We ran PBEsol on RuAl7 [Cmmm, #65] and found that its density of electronic states g(E) within roughly 0.2 eV on either side of the Fermi level is 0.480 states/eV per atom.
When Cs2RbMg3H9 [R-3m, #166] (-3% uniaxial strain along [11-20], other dimensions held) is calculated with SevenNet-0 (machine-learned potential), the wavenumber of the lowest-lying optical phonon at the Brillouin zone centre (negative if imaginary) is 50.66 cm^-1.
When Fr2ZnF5 [P4/mmm, #123] is calculated with PET-MAD-S 1.6 (machine-learned potential), the wavenumber of the lowest-lying optical phonon at the Brillouin zone centre (negative if imaginary) is 38.10 cm^-1.
We ran HSE06 on PdFeOTe [P4/nmm, #129] (at 4.5 GPa) and found that its calculated energy band gap is 0.00 eV.
We ran OFR2 on ZrPtCu2 [P4/mmm, #123] and found that its ΔE_f is -0.30 eV per atom.
We ran PET-OMat-S (machine-learned potential) on Nb5VAl2 [I4/mmm, #139] and found that its mean atomic volume is 17.1 Å³/atom.
We ran PET-OMAD-S (machine-learned potential) on Ti10CdIn [C2/m, #12] (-3% uniaxial strain along [100], other dimensions held) (remark: doubtful: it relaxed to a cell whose proportions differ from the given one's by over 8%) and found that its energy difference ΔE with respect to the unstrained lattice is 6.339 meV atom⁻¹ and its uniaxial normal stress (compression negative) is -3.975 GPa.
When MgSc2SiO6 [R3, #146] is calculated with LDA, the ΔE_f is -3.52 eV per atom.
When IBr [Cmcm, #63] is calculated with optB88-vdW (remark: doubtful: it relaxed to a cell whose proportions differ from the given one's by over 8%), the mean atomic volume is 38.1 Å³/atom.
We ran HSE06 on BaMg3Se4 [P63/mmc, #194] and found that its D_calc is 4.606 g/cm3, its average distance from each atom to its closest neighbor is 2.824 Å, its unit-cell edge length a is 4.036 Å, its cell length c is 26.89 Å and its average Mg-site bond length (6 nearest neighbors) is 2.784 Å.
When IrRhZnAl [F-43m, #216] (-0.8% biaxial strain in the (110) plane) is calculated with HSEsol+SOC, the calculated energy band gap is 0.00 eV.
We ran PET-OMAD-S (machine-learned potential) on CuAl2BiSe2 [I-4m2, #119] and found that its mean atomic volume is 24.5 Å³/atom.